Simulation summary

- GaPSeS$_{3}$ (P1, triclinic), Si replacing Ga (Si$_\text{Ga}$): HSE06 hybrid DFT (1+/0) CTL above the VBM 2.37 eV, donor ionization energy (1+/0) 0.77 eV, acceptor ionization energy (0/1−) 2.71 eV, (0/1−) CTL below the CBM 0.42 eV
- K2NiF4-type Ba$_{2}$ZrO$_{4}$, N replacing O (N$_\text{O}$), 4c site (0, 0.5, 0): HSE06 hybrid DFT (3+/2+) CTL above the VBM 0.98 eV, (3+/2+) CTL below the CBM 3.62 eV, (2+/1+) CTL above the VBM 1.56 eV, (2+/1+) CTL below the CBM 3.04 eV, (1+/0) CTL above the VBM 1.64 eV, donor ionization energy (1+/0) 2.96 eV
- Ba$_{2}$SrSb$_{2}$(100) (P2$_{1}$/c, monoclinic), Sr termination above Sb, from the bulk band edges: HSE06 hybrid DFT ionization potential 3.77 eV
- Cu$_{2}$O (Pn$\bar{3}$m, cubic), Cl–Na defect pair (Cl$_\text{O}$–Na$_\text{Cu}$): HSE06 hybrid DFT (remark: Cl_O–Na_Cu(-1) has rearranged away from the named sites) net spin moment at charge -1 0 Bohr magnetons
- Te (R-3), (10-11) surface, ending in Te over Te, Te, Te and Te, from the bulk band edges: HSE06 hybrid DFT ionization potential 5.04 eV [experiment: Te (P3121): ionisation energy 4.9 eV (photoemission threshold)]
- Ti$_{5}$CN$_{4}$(10$\bar{1}$10) (R$\bar{3}$m, rhombohedral), Ti$_{5}$CN$_{4}$ termination above Ti$_{5}$CN$_{4}$: r2SCAN meta-GGA γ$_{surf}$ 1.56 J m-2
- Sr$_{4}$Mn$_{3}$O$_{10}$(010) (Cmce, orthorhombic), O termination above Sr and Mn, from the bulk band edges: HSE06 hybrid DFT ionization potential 5.07 eV
- wurtzite ZnO (P63mc), Cl on O's site next to Mg on Zn's site: HSE06 hybrid DFT net spin moment at charge +1 0 Bohr magnetons
- FeSi-type ZrSb(110), Sb termination above ZrSb: r2SCAN meta-GGA γ$_{surf}$ 1.18 J m-2
- Sc(TeO$_{3}$)F (Pnna, orthorhombic), O antisite on the F site (O$_\text{F}$): r²SCAN with HSE06 band edges (remark: further charges may be stable) number of unpaired electrons in the 0 charge state 1, number of unpaired electrons in the -1 charge state 0.00
- La6WO12 (R-3), neutral O vacancy, site 18f at 0.04 0.86 0.89, O-rich: r2SCAN meta-GGA formation energy 5.97 eV
- PrNi4B (P6/mmm), (10-11) surface, ending in half a plane of Pr over Ni: r2SCAN meta-GGA half the trace of the surface stress tensor (tensile positive) 1.9 N/m
- Zr$_{3}$O$_{3}$N$_{2}$ (Cmcm, orthorhombic), H interstitial defect (H$_\text{i}$): HSE06 hybrid DFT (remark: further charges may be stable) (1+/1−) CTL above the VBM 2.92 eV, (1+/1−) CTL below the CBM 1.16 eV
- Mg2InSbN4 (Pmn21), Mg on In's site: r²SCAN with HSE06 band edges number of unpaired electrons in the +2 charge state 1, number of unpaired electrons in the +1 charge state 0.00, number of unpaired electrons in the 0 charge state 1, number of unpaired electrons in the -1 charge state 0.00
- Sr$_{3}$ScSb$_{3}$(010) (P2$_{1}$/c, monoclinic), Sb termination above Sr, half a plane of Sr, half a plane of Sr and ScSb$_{2}$: r²SCAN+rVV10 Sb surface-atom displacement along the outward normal, referenced to the slab center 0.07 angstrom
- Ca$_{2}$ZrTiSi$_{2}$O$_{10}$ (P$\bar{1}$, triclinic), F replacing O (F$_\text{O}$), 2i position, fractional coordinates 0.39, 0.24, 0.57: r²SCAN with HSE06 band edges (remark: further charges may be stable) (1+/0) CTL above the VBM 3.80 eV, donor ionization energy (1+/0) 1.22 eV